Simulation summary

Compound; Symmetry; Method; Result
Ag5PdF8; I-4; r2SCAN shifted to the HSE06 gap; real refractive index (589 nm) 0.98
In2TaBr8; P-1; r2SCAN+rVV10 shifted to the HSE06 gap; real refractive index (589 nm) 1.70
Li5PtO4; P-1; r2SCAN shifted to the HSE06 gap; real refractive index (589 nm) 1.84
PtAuTeO6; C2/c; r2SCAN shifted to the HSE06 gap; real refractive index (589 nm) 2.25
C6H8N4O2; P2_1/c, monoclinic; r2SCAN+rVV10 shifted to the HSE06 gap; real refractive index (589 nm) 2.18
MnTl2SiS4; P-1, triclinic; r2SCAN+rVV10 shifted to the HSE06 gap; "n(589 nm, E nearly ⊥ ac) 2.56; refractive index at 589 nm in a direction 3° from the a axis 2.62; refractive index at 589 nm nearly normal to the ab plane 2.64"
HgRu(SO4)2; P-1; r2SCAN shifted to the HSE06 gap; real refractive index (589 nm) 1.30
CoEuF6; P-1, triclinic; r2SCAN+U shifted to the HSE06 gap; "n(589 nm) at 4° from the b axis 1.51; 589 nm refractive index for polarization 38° off the c-axis 1.53; refractive index at 589 nm in a direction 52° from the a axis 1.55"
Cu3SrBa2F14; C2/c, monoclinic; r2SCAN shifted to the HSE06 gap; real refractive index (589 nm) 0.76
AuCsBr2F; I4/mmm, tetragonal; r2SCAN+rVV10 shifted to the HSE06 gap; real refractive index (589 nm) 1.13
AuCuK2Br6; I4/mmm, tetragonal; r2SCAN+rVV10 shifted to the HSE06 gap; real refractive index (589 nm) 1.50
V2RhAg2Se6; P-1, triclinic; r2SCAN shifted to the HSE06 gap; "refractive index at 589 nm nearly normal to the ab plane 3.29; n(589 nm) at 20° from the b axis 3.83; refractive index at 589 nm in a direction 47° from the a axis 4.23"
ReCeRa2O6; Fm-3m, cubic; r2SCAN+U shifted to the HSE06 gap; real refractive index (589 nm) 2.64
Tl2Rb2Se3; C2/m, monoclinic; r2SCAN+rVV10 shifted to the HSE06 gap; real refractive index (589 nm) 1.90
CuClF10; P2_1/c, monoclinic; r2SCAN+rVV10 shifted to the HSE06 gap; real refractive index (589 nm) 2.56
Cs2AuICl6; I4/mmm; r2SCAN+rVV10 shifted to the HSE06 gap; real refractive index (589 nm) 1.81